Computed values

| Compound | System | Theory | Remark | Electric quadrupole coupling constant C_Q of the O-17 nucleus [MHz] |
|---|---|---|---|---|
| a-InGaZnO4 at a low density of 5.24 g/cm³ | O atom (bonded to 2 In and 1 Ga; 2.33 Å from the defect) at an O vacancy (charge +2; the missing O was bonded to 2 In and 2 Zn; nearest metals In at 2.4 Å, Zn at 2.4 Å, Zn at 2.5 Å, In at 2.7 Å and Ga at 3.4 Å) | HSE06 on r²SCAN geometries | such values missed their lab check; a learned potential made the glass | -4.88 |